When Zn replacing Al (Zn$_{\mathrm{Al}}$) (site 1 of 4) in Ga$_{4}$Al$_{4}$N$_{7}$As (Cm) (1 out of 8) is calculated with vdW-DF2, the near-Fermi-level density of states (DOS, window half-width ≈ 0.4 eV) is 0.018 states/eV per atom. When MoPd$_{5}$(010) (Cmmm) (t$_{film}$ = 5.8 Å) is calculated with r2SCAN meta-GGA, the mean nearest-neighbour (NN) spacing is 2.688 Å, the film thickness t from the outermost nuclear positions is 3.690 Å and the shortest interatomic contact is 2.687 Å. When Ag$_{2}$HgGeS$_{3}$Se(010) (Cm) (t$_{film}$ = 4.0 Å) is calculated with r2SCAN meta-GGA, the electron affinity (EA) is 3.98 eV. When Be replacing Ru (Be$_{\mathrm{Ru}}$) in TiSi2-type RuAl$_{2}$ (1 out of 8) is calculated with r2SCAN meta-GGA, the length of lattice vector a is 4.692 Å, the lattice parameter b is 7.983 Å, the c lattice constant is 8.834 Å, the ⟨d$_{NN}$⟩ (dopant site, 10-fold coordination) is 2.641 Å and the ΔV$_{atom}$/V$_{atom}$ is 0.312 %. We ran r2SCAN+rVV10 on a neutral Nb vacancy in TaNbCo4 (P-6m2) (36-atom cell, from the pure elements) and found that its E$_{form}$ is 2.40 eV. When Ga$_{3}$PAsSb (Pm) is calculated with r2SCAN meta-GGA, the length of lattice vector a is 5.724 Å, the lattice parameter b is 4.067 Å and the c lattice constant is 12.23 Å. We ran HSE06 hybrid DFT on TaFe (Pm-3m) and found that its near-Fermi-level density of states (DOS, window half-width ≈ 0.2 eV) is 0.451 states/eV per atom, its near-E$_{F}$ spin polarization is 44.00 % and its maximum local spin moment is 2.035 μ_B. When Sb replacing Au (Sb$_{\mathrm{Au}}$) in NbAu$_{2}$ (P6/mmm) (1 out of 18) is calculated with HSE06 hybrid DFT (remark: doubtful), the energy of substitution is 1.43 eV. When Y$_{7}$Pt$_{2}$Se$_{2}$ (Imm2) is calculated with r2SCAN+SOC (remark: doubtful: it includes the strain energy of another functional's geometry), the heat of formation is -1.29 eV atom⁻¹. We ran HISS on a (110)-oriented slab of Y$_{4}$AgAl$_{3}$ (about 10 Å thick, with cadmium in place of the outermost aluminum) and found that its theoretical bandgap is 0.00 eV. When SrCaZnP$_{2}$(010) (Cmc2$_{1}$) (t$_{film}$ = 8.0 Å) is calculated with HSE06 hybrid DFT, the specific surface energy is 0.87 J/m2. When As replacing Sn (As$_{\mathrm{Sn}}$) (site 3 of 4) in NiAuSn$_{6}$ (C2/m) (1 out of 24) is calculated with r2SCAN meta-GGA, the length of lattice vector a is 13.22 Å, the lattice parameter b is 9.345 Å, the c lattice constant is 9.386 Å, the ⟨d$_{NN}$⟩ (dopant site, 4-fold coordination) is 2.646 Å and the ΔV$_{atom}$/V$_{atom}$ is -1.141 %. When Pb$_{2}$SnS$_{2}$Te (P-3m1) is calculated with DFT (PBEsol), the elastic tensor component C$_{44}$ is 49.76 GPa, the ν$_{VRH}$ is 0.260, the polycrystalline longitudinal sound velocity is 3.601 km/s, the aggregate shear-wave velocity V$_{S}$ is 2.051 km/s and the Θ$_{D}$ (elastic) is 225.5 K. When the (100) surface of UCuBi2 (P4/nmm) (4.5 Å film) is calculated with DFT-LDA (remark: not the ground state), the net spin moment is 0.45 μ_B/atom. We ran HSEsol on Cs$_{2}$SnCl$_{4}$Br$_{2}$(100) (I4/mmm) (t$_{film}$ = 7.5 Å) and found that its electron affinity (EA) is 4.04 eV. We ran SCAN+rVV10 on a neutral Ag vacancy (V$_{\mathrm{Ag}}$) (site 3 of 3) in Au$_{4}$Ag$_{3}$Bi (Pmma) (calculated in a cell of 32 atoms) (remark: doubtful) and found that its near-Fermi-level density of states (DOS, window half-width ≈ 0.4 eV) is 0.274 states/eV per atom. When Zr substituting for Ti in TiNb2C2 (C2/c) (1 in 6) is calculated with r2SCAN+SOC, the near-Fermi-level density of states (DOS, window half-width ≈ 0.4 eV) is 0.486 states/eV per atom. We ran r2SCAN meta-GGA on Ir replacing Fe (Ir$_{\mathrm{Fe}}$) in L12 Fe$_{3}$Ge (1 out of 24) and found that its near-Fermi-level density of states (DOS, window half-width ≈ 0.4 eV) is 0.524 states/eV per atom, its near-E$_{F}$ spin polarization is -6.99 % and its maximum local spin moment is 2.812 μ_B. We ran WC on CdHgMg$_{2}$SSe$_{3}$ (Cm) (remark: doubtful: it includes the strain energy of another functional's geometry) and found that its heat of formation is -0.86 eV atom⁻¹. When a neutral Cd-on-Po antisite (Cd$_{\mathrm{Po}}$) in Cs$_{2}$Cd$_{2}$SPo$_{2}$ (C2/m) (28-atom supercell, referenced to the pure elements) is calculated with PET-MAD-S 1.6 (machine-learned potential), the E$_{form}$ is 2.49 eV. We ran M06-SX on Cs$_{2}$CuMnI$_{3}$Cl$_{3}$ (Fmm2) and found that its net spin moment is 0.40 μ_B/atom. When a neutral Pd vacancy (V$_{\mathrm{Pd}}$) (site 2 of 4) in Ta$_{2}$CrPd$_{9}$ (P4/mmm) (calculated in a cell of 24 atoms) is calculated with r2SCAN meta-GGA, the near-Fermi-level density of states (DOS, window half-width ≈ 0.4 eV) is 0.480 states/eV per atom, the near-E$_{F}$ spin polarization is 32.49 %, the total spin magnetic moment of the cell is 8.543 μ_B and the maximum local spin moment is 3.833 μ_B. When Ca substituting for Ti in beta-Ti3Au (Pm-3n) (1 in 24) is calculated with r2SCAN meta-GGA, the length of lattice vector a is 5.123 Å, the ⟨d$_{NN}$⟩ (dopant site, 14-fold coordination) is 3.046 Å and the ΔV$_{atom}$/V$_{atom}$ is 2.155 %. We ran r2SCAN meta-GGA on Zr$_{3}$NbAl$_{2}$C$_{2}$(11-20) (P3m1) (t$_{film}$ = 4.8 Å) and found that its mean nearest-neighbour (NN) spacing is 2.304 Å, its film thickness t from the outermost nuclear positions is 3.326 Å and its shortest interatomic contact is 2.061 Å. We ran r2SCAN meta-GGA on Sb replacing Cu (Sb$_{\mathrm{Cu}}$) (site 2 of 2) in famatinite-type Cu$_{3}$AsSe$_{4}$ (1 out of 12) and found that its energy of substitution is 1.25 eV. We ran MS-B86bl on YB$_{2}$C(100) (Pbam) (t$_{film}$ = 6.7 Å) (remark: doubtful: it includes the strain energy of another functional's geometry) and found that its specific surface energy is 2.36 J/m2. We ran HSE06 hybrid DFT on the (100) surface of Rb2PdH4 (P42/mnm) (8.7 Å film) and found that its electron affinity (EA) is 1.16 eV. When Mn replacing In (Mn$_{\mathrm{In}}$) (site 2 of 2) in monoclinic InVO$_{4}$ (C2/m) (1 out of 4) is calculated with PBEsol+DMFT, the largest paramagnetic-state d-shell local moment at long times is 3.860 μ_B and the largest instantaneous d-shell magnetic moment is 3.948 μ_B. When Y$_{2}$Pd$_{6}$In (P-3m1) is calculated with DFT (PBEsol), the volume is 18.3 Å³ per atom. When Sc$_{2}$S$_{3}$ (Fddd) is calculated with DD-PBE0, the theoretical largest energy gap near the Fermi level is 1.934 eV and the theoretical occupied-unoccupied gap is 1.934 eV. As measured, Sc2S3 (Fddd) has a band gap of 2.8 eV. We ran r2SCAN+D3(BJ) on Zr4I4BrCl3 (P1) and found that its harmonic mean of the directional hole effective masses is 1.100 m₀, its Voigt–Reuss–Hill shear modulus is 15.01 GPa, its E$_{VRH}$ is 37.48 GPa, its formation energy referenced to the Cm phases of ZrICl and ZrIBr is 1.211 meV atom⁻¹ and its ν$_{VRH}$ is 0.248. When ErRu2Si2 (I4/mmm) is calculated with r2SCAN+SOC, the net spin moment is 0.58 μ_B/atom.